Q: What does ωB97M-V//r2SCAN+rVV10 with a CCSD(T) cluster correction give for the reaction O-H* + SiH3(NEt2) → O-SiH3* + HNEt2 (first ligand exchange) on a-SiO₂ with 4.1 OH/nm² (periodic surface cell, 1.45 nm²) (remark: not checked against measurements; one patch of a glass that a learned potential made)?
A: The adsorption energy before reaction (negative if bound) is -1.10 eV, the reaction energy (from the separated reactants to the separated products) is -0.71 eV, the reaction energy (from the separated reactants to the adsorbed products, before desorption) is -1.32 eV and the desorption energy of the gaseous product is 0.61 eV.

Task: estimate the rev-vdW-DF2//r2SCAN+rVV10 result for the etch step (*Si)(*SiH)SiCl2 + HCl(g) → (*SiH)SiCl3 + *SiH (HCl breaking the Si-Si back bond; once the site has reacted with 1 HCl) on Si(110), with one H on each top Si atom (1.25 nm² cell) (remark: not checked against measurements).
Answer: adsorption energy before reaction (negative if bound) -0.24 eV and reaction energy (from the separated reactants to the product) -1.85 eV

Task: estimate the rev-vdW-DF2//r2SCAN+rVV10 result for the reaction AsH3(g) → AsH2* + H* (dissociative adsorption) at the two atoms of one dimer (bare Si and bare Si) on clean Si₀.₅Ge₀.₅(001)-(2×1) with a_in-plane = a_Si (ε = −2.0%) (periodic surface cell, 2.36 nm²) (remark: not checked against measurements; one random arrangement of the alloy).
Answer: adsorption energy before reaction (negative if bound) -0.89 eV and reaction energy (from the separated reactants to the product) -2.14 eV